At the r2SCAN level, amorphous Si oxynitride with 11% N (remark: a learned potential made the glass) shows a formation energy of -2.635 eV/atom.
According to HSE06, amorphous Sb24Te53.2S22.8 (remark: a learned potential made the glass) has a calculated gap without tail states of 1.31 eV.
At the r²SCAN+rVV10 level, a-Si0.65Al0.35O0.482N0.895 (remark: a learned potential made the glass) shows a density of 3.026 g/cm³, a Young's modulus of 206 GPa, a mean coordination of the cations of 4.10, a mean bond length of 1.770 Å and a formation energy of -1.76 eV/atom.
At the r2SCAN level, a-(In2O3)0.459(Ga2O3)0.321(ZnO)0.165(Al2O3)0.055 (remark: a learned potential made the glass) shows a static dielectric constant of 12.9.
According to r2SCAN, amorphous Zr35Hf34Y31 oxynitride with 49% N (remark: a learned potential made the glass) has a static dielectric constant of 25.5.
According to r2SCAN, Co71Sc10B19 metallic glass (at.%) (remark: a learned potential made the glass) has a density of 7.397 g/cm³, a mean bond length of 2.477 Å and a formation energy of -0.0512 eV/atom.
At the r2SCAN level, a-Al0.53Si0.47O1.417N0.212 (remark: a learned potential made the glass) shows a static dielectric constant of 6.85.
According to r²SCAN+rVV10, amorphous In73Hf27 oxide (remark: a learned potential made the glass) has a density of 7.637 g/cm³, a Young's modulus of 113 GPa, a mean coordination of the cations of 5.80, a mean bond length of 2.143 Å and a formation energy of -2.35 eV/atom.
According to r2SCAN, a-(MgO)0.714(Al2O3)0.19(SiO2)0.095 (remark: a learned potential made the glass) has a calculated gap with tail states of 3.62 eV.
According to r²SCAN with HSE06's shift, a-Ge48Te36Se16 (at.%) (remark: a learned potential made the glass) has a refractive index at 1550 nm of 4.410.
At the a learned potential level, a-As6Sb17Se64.7S12.3 (at.%) shows a density of 4.459 g/cm³ and a number density of 33.47 atoms/nm³.
According to r2SCAN, a-(SnO2)0.78(In2O3)0.13(ZnO)0.09 (remark: a learned potential made the glass) has a static dielectric constant of 15.1.
According to r²SCAN+rVV10, a-Si0.88Al0.12O1.031N0.606 (remark: a learned potential made the glass) has a density of 2.706 g/cm³, a Young's modulus of 140 GPa, a mean coordination of the cations of 4.03, a mean bond length of 1.694 Å and a formation energy of -2.17 eV/atom.
At the r²SCAN with HSE06's shift level, a-(La2O3)0.527(HfO2)0.473 (remark: a learned potential made the glass) shows a calculated Tauc gap of 5.23 eV and a refractive index at 633 nm of 2.074.
At the r²SCAN with HSE06's shift level, a-(In2O3)0.25(SnO2)0.362(GeO2)0.237(ZnO)0.15 (remark: a learned potential made the glass) shows a refractive index at 633 nm of 2.026.
At the r²SCAN with HSE06's shift level, a-(In2O3)0.63(Al2O3)0.37 (remark: a learned potential made the glass) shows a refractive index at 633 nm of 1.955.
According to r2SCAN, a-(Ga2O3)0.351(SnO2)0.473(In2O3)0.176 (remark: a learned potential made the glass) has a static dielectric constant of 12.3.
At the r2SCAN level, amorphous La56Sr44 oxynitride with 23% N (remark: a learned potential made the glass) shows a static dielectric constant of 22.7.
At the r²SCAN+rVV10 level, amorphous As47S28Se25 (remark: a learned potential made the glass) shows a density of 3.864 g/cm³, a Young's modulus of 15.9 GPa, a mean coordination of 2.47, a mean bond length of 2.370 Å and a formation energy of -0.0382 eV/atom.
At the r²SCAN with HSE06's shift level, a-Al0.56Ba0.44O0.884N0.264 (remark: a learned potential made the glass) shows a calculated Tauc gap of 3.56 eV and a refractive index at 633 nm of 1.887.
According to r²SCAN with HSE06's shift, a-La0.49Hf0.3Y0.21O1.1N0.367 (remark: a learned potential made the glass) has a calculated Tauc gap of 3.41 eV and a refractive index at 633 nm of 2.233.
At the r²SCAN+D3 level, a-Ge8As27Te58.5S6.5 (at.%) (remark: a learned potential made the glass) shows a calculated gap without tail states of 1.05 eV.
According to r2SCAN, Fe48Co21Zr9B22 metallic glass (at.%) (remark: a learned potential made the glass) has a density of 7.417 g/cm³, a mean coordination of 12.0, a mean bond length of 2.503 Å and a formation energy of -0.0512 eV/atom.
At the r2SCAN level, a-(Al2O3)0.399(ZrO2)0.308(HfO2)0.294 (remark: a learned potential made the glass) shows a static dielectric constant of 13.2.
According to r2SCAN, a-Hf0.42La0.3Al0.28O1.374N0.224 (remark: a learned potential made the glass) has a static dielectric constant of 18.6.
At the r²SCAN+rVV10 level, a-(B2O3)0.361(MgO)0.639 (remark: a learned potential made the glass) shows a density of 2.578 g/cm³, a Young's modulus of 86.6 GPa, a mean coordination of the cations of 4.07, a mean bond length of 1.774 Å and a formation energy of -2.75 eV/atom.
According to r2SCAN, a-(TiO2)0.639(Nb2O5)0.299(Ta2O5)0.061 (remark: a learned potential made the glass) has a static dielectric constant of 28.3.
According to r²SCAN with HSE06's shift, a-Ga19Ge44Te37 (at.%) (remark: a learned potential made the glass; this method failed a lab check: Tauc gap, between like materials) has a calculated Tauc gap of 0.673 eV.
According to r²SCAN+rVV10, a-Sb37Te63 (at.%) (remark: a learned potential made the glass) has a density of 5.863 g/cm³, a Young's modulus of 21.1 GPa, a mean coordination of 2.64, a mean bond length of 2.898 Å and a formation energy of 0.00476 eV/atom.
According to r²SCAN with HSE06's shift, amorphous Ge31Ga11Se58 (remark: a learned potential made the glass) has a refractive index at 1550 nm of 2.860.
According to r²SCAN with HSE06's shift, a-Hf0.59Si0.22Al0.19O1.248N0.438 (remark: a learned potential made the glass) has a calculated Tauc gap of 4.05 eV and a refractive index at 633 nm of 2.098.
At the r²SCAN with HSE06's shift level, amorphous B60Li25Si15 oxide (remark: a learned potential made the glass) shows a calculated Tauc gap of 7.51 eV and a refractive index at 633 nm of 1.512.